CaTiO$_{3}$–CaZrO$_{3}$ perovskite superlattice with (110) orientation, alternating 1 and 1 cation planes, zero stress; DFT-PBEsol (remark: not checked against measurements); E − 0.5 E(perovskite CaTiO$_{3}$) − 0.5 E(perovskite CaZrO$_{3}$) 78.8 meV per formula unit
amorphous Si3N4 with 4.3 NH2 and 4.3 NH per nm², reaction N-H* + InMe3 → N-InMe2* + CH4 (first ligand exchange), 1.16 nm² cell; transition-state theory on RPBE//r2SCAN+rVV10 (remark: r2SCAN+rVV10 missed its lab check on barriers; its edge-sharing tetrahedra may be unusually reactive; one patch of a glass that a learned potential made); common logarithm of the reaction rate in s⁻¹ per open site under 1 Torr of reactant gas at 200 °C -10.4; common logarithm of the reaction rate in s⁻¹ per open site under 1 Torr of reactant gas at 300 °C -8.5; common logarithm of the reaction rate in s⁻¹ per open site under 1 Torr of reactant gas at 400 °C -7.2
wet-etch step in which aqueous F⁻ breaks the Ge-Si bond of the SiGe cluster model GeH$_{2}$F-SiH$_{3}$, with 3 extra water molecules treated explicitly, 1 mol L⁻¹ etchant, direct pathway involving no adduct; r2SCAN-D4/SMD//B3LYP-D4 (remark: this method missed its lab check; the change with temperature is unreliable; ωB97M-V's barriers for Ge and SiGe are far above those from measured etch rates); per-bond log10 TST rate (rate in s⁻¹) for 1 M etchant at T = 80 °C -9.7
the aqueous cleavage of the Si-Si bond of Si(OH)2-Si on an edge of a ten-atom cage cut from silicon and capped with H, as on a (100) face (a cluster model of silicon) by acid hydrolysis with H3O⁺, 3 further explicit waters, etchant at 1 mol/L, direct path with no adduct; ωB97M-V/C-PCM//B3LYP-D4 (remark: this method missed its lab check; probably too high, as the hydronium must stay beside the bond); relative Gibbs energy of the pre-reactive complex (25 °C, separated reactants as zero) 36.0 kJ/mol; Gibbs free energy of TS1 (Si–O formation, Si–Si cleavage and H transfer) relative to the separated reactants at 25 °C 141.3 kJ/mol; intermediate free energy referenced to the free reactants (bond broken, entering group bonded to the centre, 25 °C) 138.5 kJ/mol; Gibbs energy ΔG of the post-reactive complex relative to the reactants at infinite separation (25 °C) -47.8 kJ/mol
amorphous In-Zn oxide (In:Zn = 1:3), O atom (bonded to 1 In and 3 Zn; 2.81 Å from the defect) at interstitial H (charge -1; as a hydroxyl; nearest metals In at 2.6 Å, Zn at 2.7 Å, In at 2.7 Å, Zn at 2.9 Å and Zn at 2.9 Å); LAK on r2SCAN geometries (remark: such values missed their lab check; a learned potential made the glass; it may ionize in a larger cell; metals trap two of the electrons, and in HSE06 such forms are almost never as stable as charge +1; includes a lasting rearrangement of the glass; the sign means little, as η is near 1); ¹⁷O QCC (C_Q) -2.74 MHz
polar Pca2_1 Hf$_{0.5}$Zr$_{0.5}$O$_{2}$(001) slab between the O faces of two IrO$_{2}$(100) electrodes shorted together, 8 cation planes thick, ordered alloy, rutile IrO2 strained to fit the film, abrupt single-domain model, polarization counted from cubic fluorite, with 1/2 N added for each outermost cation at its top interface, polarized away from the top interface, at the interface that the polarization points away from; r2SCAN+rVV10 (remark: not checked against measurements; an electrode reconstructed; the film reconstructed here); number of contacts from film Hf to electrode Ir, normalized by interface area 3.8 per nm²; length of the shortest contact between hafnium in the film and iridium in the electrode 3.15 angstrom; average Hf(film)–Ir(electrode) contact distance 3.39 angstrom
a parallel bilayer of CdCl2 on GaSe midway between AbbA BcA and AbbA CaB stacking, sites lettered from the bottom, anions in capitals, strained to a common lattice; rev-vdW-DF2 (remark: not checked against measurements); potential step (top vacuum minus bottom vacuum) 32.6 mV
monoclinic gallium oxide, nitrogen–hydrogen complex (N$_{O}$–H$_{i}$), oxygen site having 3 gallium neighbours, mean distance 1.91 Å, excess of spin-up over spin-down worth 1 μB at charge +3 and 0 μB at charge +2, charge +2 relaxed to a metastable form; DFT-r2SCAN (remark: the pair isn't bound at some charges; the host also self-traps holes; from an extrapolated curve; such barriers missed their lab check, and real ones can be far lower); E$_{b}$,p (classical, CC diagram, q = +2 before capture) 0.08 eV; ΔE$_{b}$ for h⁺ capture (Marcus), initial charge state +2 0.06 eV
bare tetragonal SrTiO3(001), SrO-ended, ordered monolayer of the sulfonic acid C4H10O3S (R-SO3H → RSO3* + H*, R = butyl, H* on a surface anion); r2SCAN+rVV10 on rev-vdW-DF2 geometries (remark: this kind of calculation missed its lab check); surface coverage that minimizes the energy per molecule (out of 2.2, 3.3 and 4.95) 2.20 molecules/nm²
reaction Mo2N(s) + MoI4(g) → 2 MoI2(s) + MoN(s); r2SCAN+rVV10//rev-vdW-DF2 (remark: this method missed its lab check, putting depositions too far uphill); ΔE$_{el}$ for the reaction -2.75 eV; ΔG at 200 °C with each gas at 1 bar -1.49 eV; ΔG at 300 °C with each gas at 1 bar -1.24 eV; ΔG at 400 °C with each gas at 1 bar -1.00 eV
rhombohedral BaTiO3 (R3m), interstitial Ag; DD-RSH-CAM (remark: a lower state may be missing; this method missed its lab check on levels); E$_{ZPL}$ (electron capture, initial charge +2) 2.76 eV; Franck–Condon relaxation energy on electron trapping by the +2 charge state 1.29 eV; mean phonon energy of the q → q − 1 electron-capture transition with q = +2 69 meV; lower-bound Huang-Rhys factor for capture of an electron by the defect with charge +2 18.7; classical energy barrier to non-radiative electron capture by the defect in charge state +2 0.42 eV; luminescence peak if a centre of charge +2 captures an electron radiatively 1.47 eV
HfF$_{4}$(100) facet, ligand transfer F* + SiBr4 → Br* + SiFBr3, which hands Br to a top Hf atom (originally bonded to 6 F), 1.52 nm² supercell; HSE06-D3(BJ)//r2SCAN+rVV10 (remark: r2SCAN+rVV10 missed its lab check on barriers; a more strongly bound state lies off this path; the product has a lower form); overall energy barrier, desorption included (largest energy rise from any state to any later state) 0.85 eV
SiO2 on 4H-SiC(1-100), C atom (bonded to 4 Si at 1.88 to 1.92 Å; 4.8 Å from the defect's centre; 1.0 Å into the 4H-SiC from the interface) at interstitial H (charge +1; 1.3 Å into the amorphous SiO2 from the interface) in a stack; HSE06 ΔSCF (remark: atoms' shifts narrowly missed their lab check; one small model of the interface); C 1s binding energy shift with respect to the same atom without the defect 0.39 eV
hydroxyl-terminated bixbyite Y$_{2}$O$_{3}$(111) with 3.1 bridging OH groups per square nanometer, Al atom (in C2H6Al; bonded to 2 C, and to 2 O of the surface) of the adsorbed product of the step O-H* + AlMe3 → O-AlMe2* + CH4, θ = 0.52 nm⁻²; r2SCAN ΔSCF on r2SCAN+rVV10 geometries (remark: not checked against measurements; the product may have lower forms); Al 2p3/2 CLS (ref. Al bonded to 3 C in TMAl gas) -2.75 eV; initial-state Al 2p3/2 binding energy shift vs. Al bonded to 3 C in gas-phase AlMe3 -1.63 eV; final-state (screening) contribution to the Al 2p3/2 core-level shift relative to Al bonded to 3 C in gaseous AlMe3 -1.12 eV
Zn at the coincidence interface of Ir(111) with Si-terminated 3C-SiC(111), most stable site, one solute atom per 0.77 nm², matched at 4:3 surface cells, rotated by 30°, SiC strained by 1.9% and 1.9%; DFT-r2SCAN (remark: an idealized interface, with no sites tried inside the SiC); solute-to-nearest-Ir distance for the Zn solute 2.63 angstrom; solute-to-nearest-C distance for the Zn solute 2.81 angstrom; solute-to-nearest-Si distance for the Zn solute 2.95 angstrom; Bader charge on the Zn solute atom 0.67 e; site volume of the Zn solute from Voronoi tessellation 14.9 Å³
initially clean Au(111) after adsorption of 13.7 O atoms per nm², reaction 1/2 O2(g) → O(surface), 0.87 nm² supercell; RPBE//r2SCAN+rVV10 (remark: r2SCAN+rVV10 missed its lab check; a rebuilt layer, which a real surface needn't reach); mean energy of reaction for building up this coverage from zero 0.28 eV; mean energy of reaction for raising the coverage from 10.3 per nm² to this value 0.54 eV